At the DFT-PBEsol level, Ru3Ni2 [R-3m] shows a formation energy of 0.15 eV per atom.
At the SOGGA level, orthorhombic O1 Pb1 Se2 Si1 [P2<sub>1</sub>2<sub>1</sub>2<sub>1</sub>, No. 19] shows a formation energy of -1.11 eV per atom.
At the rev-vdW-DF2 level, monoclinic Nb2 Te9 [C2/c, No. 15] shows a formation energy of -0.26 eV per atom.
According to DFT-r2SCAN, tetragonal As2 La2 O2 Pd1 Zn1 [P-4m2, No. 115] has a formation energy of -2.07 eV per atom.
According to optB86b-vdW, hexagonal Au2 Ta1 [P6/mmm, No. 191] has a formation energy of -0.07 eV per atom.
At the DFT-r2SCAN level, trigonal Al1 As2 In2 N1 [P-3m1, No. 164] shows a formation energy of 0.02 eV per atom.
At the PET-OMat-S (machine-learned potential) level, TiMn4Mo5 [P4/mmm] shows a formation energy of 0.05 eV per atom.
At the DFT-r2SCAN level, orthorhombic Ca2 Co2 Cu1 [Immm, No. 71] (remark: doubtful: the cell isn't fully relaxed) shows a formation energy of 0.15 eV per atom.